DFT results

| Crystal | Symmetry | Functional | Result |
|---|---|---|---|
| Mg14Rh6IrCu21 | #1 | r2SCAN meta-GGA | volume 14.5 Å³ per atom |
| Ag4Cd2Al3(0001) slab | #160 | r2SCAN meta-GGA | surface energy 0.45 J/m² |